Simulation summary

When trigonal Zn2Ga4Al3 (#156) is calculated with r2SCAN, the interband ε2 (0.5 eV) is 337, the interband ε2 (0.75 eV) is 141, the interband ε2 (1 eV) is 72, the interband ε2 (1.25 eV) is 47, the interband ε2 (1.5 eV) is 27 and the interband ε2 (2 eV) is 10.
When rhombohedral Ba2CaNi3F12 (#166) is calculated with r²SCAN+U, the volume is 14.0 Å³ per atom.